Co2HfSi2 (cobalt hafnium silicide) (No. 139) / DFT-PBEsol / atomic volume 13 Å3/atom
Ag3CdNiSe4 (silver cadmium nickel selenide) (No. 215), AFM stacking of FM (111) layers / DFT-PBEsol / density of electronic states g(E) within roughly 0.4 eV on either side of the Fermi level 0.738 states/eV per atom / maximum local spin moment 0.645 Bohr magnetons
ordered ZnS0.5Se0.5 (No. 160), under 1 GPa / DFT-PBEsol / relative volume change -1.314 %
AuSbSSe (No. 38), under 0.5 GPa / DFT-PBE / density of electronic states g(E) within roughly 0.2 eV on either side of the Fermi level 0.237 states/eV per atom / average vF 8.139 10⁵ m/s
ordered Ta0.6Nb0.4N (No. 38) / DFT-PBEsol / density of electronic states g(E) within roughly 0.2 eV on either side of the Fermi level 0.067 states/eV per atom
β-Ga2O3 (C2/m), -1% uniaxial strain along [010] / HSE06@PBE / calculated band gap 3.7 eV; vs expt.: unstrained Ga2O3 (C2/m): band gap 4.8 eV
VAsH (No. 71), constrained to the VAsF lattice / DFT-r2SCAN / magnetic moment 0.0 Bohr magnetons per atom
Sr2TiSnO6 (strontium titanium tin oxide) (No. 123) / DFT-PBEsol / atomic volume 13 Å3/atom